1. PbSb2O6-type calcium metaantimonate, (11-20) slab, film 7.9 angstroms in thickness: revTPSS ionization energy 7.18 eV
2. Mo3CP2 in R32, no. 155, Ta_Mo defect, 16.7% Ta-doped: vdW-DF density of states within about 0.4 eV of the Fermi energy 0.384 states/eV per atom
3. Sc2InN3 in I4/mmm, no. 139, (110) slab, film 6.8 angstroms in thickness: DFT-PBEsol electron affinity 2.83 eV
4. MgSn3O4, sheet: DFT-PBEsol (remark: doubtful) electron affinity 2.80 eV
5. NiAs-type AlAs in P63/mmc, (11-20) surface, 5.6 Å film: DFT-PBE density of states within about 0.4 eV of the Fermi energy 0.377 states/eV per atom
6. ordered Sn0.5Ge0.5O2 in P-421m, no. 113: DFT-PBE V/N 11.1 A^3/atom
7. YbBiSb in Amm2, no. 38, Pb_Sb defect (next to 4 Bi, 2 Sb and 6 Yb), 1 in every 12 substituted: SevenNet-0 (machine-learned potential) substitution energy E_sub 0.31 eV
8. B20 RhSn, (001) slab, film 7.7 angstroms in thickness: DFT-PBEsol density of states within about 0.2 eV of the Fermi energy 0.620 states/eV per atom
9. ordered In0.5Al0.5N in R3m, no. 160, (11-20) slab, film 9.9 angstroms in thickness: LAK (remark: doubtful: it includes the strain energy of another functional's geometry) surface energy σ 1.46 J/m²
10. Sn2PtS2Se4 in Cm, no. 8: PBE+D3(BJ) V/N 22.9 A^3/atom
11. Bi2Se3 (bismuth(III) selenide) in Pnma, no. 62, Cr_Bi defect (site 1 of 2), 6.25% Cr-doped: r2SCAN+rVV10 total spin moment per cell 3 μ_B, maximum site-projected spin moment 3.148 μ_B
12. GeSb2Se2Te2 in R-3m, no. 166, (10-11) slab, film 10.6 angstroms in thickness: MACE-MPA-0 (machine-learned potential) surface energy σ 0.08 J/m²
13. 9R-zinc sulphide, V_Zn (q = 0) defect (site 1 of 3), 24-atom simulation cell: DFT-r2SCAN (remark: doubtful: the moment doesn't fit the electron count, so bands are partly filled on this k-mesh) calculated largest spacing between adjacent energy levels near the Fermi level 2.454 eV, calculated ε(lowest unoccupied) − ε(highest occupied) 0.000 eV [measured: undoped ZnS (sphalerite, F-43m): band gap 3.6 eV]
14. Ge11Si in P1, Sb substituting for Ge (site 3 of 11), 1 in 22: r2SCAN+rVV10 (remark: doubtful: it includes the strain energy of another functional's geometry) substitution energy E_sub 0.84 eV
15. Al2B3As5 in Cm, no. 8, S_As defect (site 4 of 5), 1 in every 15 substituted: DFT-PBEsol substitution energy E_sub 0.92 eV
16. ordered Hf0.25Zr0.75O2 in Pmm2, no. 25, V_O (q = 0) defect (site 3 of 6), 24-atom simulation cell: DFT-PBE maximum host-atom displacement Δr_max 0.108 Å
17. ordered Cd0.2Hg0.8Te in I-4m2, no. 119, (100) slab, film 7.1 angstroms in thickness: PBEsol+D3 ionization energy 4.93 eV
18. InGaSSe in R3m, no. 160, sheet, 3-layer: r2SCAN+D4 (remark: doubtful) electron affinity 4.48 eV
19. Pb4SSeTe2 in Pmm2: rev-vdW-DF2 electron effective mass m* 0.14 mₑ
20. La4S5O in Cm, no. 8: DFT-PBE hole effective mass (harmonic mean over directions) 0.727 mₑ, G_Hill 23.65 GPa, Hill-averaged Young's modulus 63.00 GPa, Hill-averaged Poisson ratio 0.332, aggregate compressional wave velocity VP 4.463 km/s
21. Ag3PS4 in Pmn21, (100) surface, 7.5 Å film: DFT-PBEsol ionization energy 5.72 eV
22. ordered Bi2Se0.5S2.5 in P21/m, no. 11: DFT-PBEsol (remark: doubtful) relative permittivity εr (electronic contribution, averaged over directions) 16.02, isotropically averaged refractive index n(λ → ∞) 4.003
23. ordered GaSe0.5S0.5 in P63mc, no. 186, Se_Ga (q = 0) defect (next to 1 Ga and 3 Se), biaxially strained by -1.5% in the (0001) plane, cell of 32 atoms: PBE+D3(BJ) (remark: doubtful) total spin moment per cell 0.105 μ_B, maximum site-projected spin moment 0.016 μ_B
24. NaInTe2 in I4/mcm, no. 140, (101) slab, film 10.8 angstroms in thickness: PBE0@PBE ionization energy 5.74 eV